ωB97X-D3(BJ) run on gaseous Mo(CF3)Cl5⁻, doublet, anion of: pentachloro(trifluoromethyl)molybdenum finished: E_ZPE = 0.554 eV
ωB97X-D3(BJ) run on gaseous Ru(acac)(CO)⁻, triplet, anion of: (acetylacetonato)(carbonyl)ruthenium (remark: a ground state's spin is unsure) finished: E_ZPE = 3.266 eV
ωB97X-D3(BJ) run on gaseous CHFBrI⁻, doublet, in loosely held pieces, anion of: bromofluoroiodomethane finished: E_ZPE = 0.472 eV, lowest harmonic vibrational frequency = 30 cm⁻¹, largest harmonic wavenumber = 3039 cm⁻¹
ωB97X-D3(BJ) run on gaseous Sn(nBu)Cl2, name: butyldichlorotin finished: E_ZPE = 3.413 eV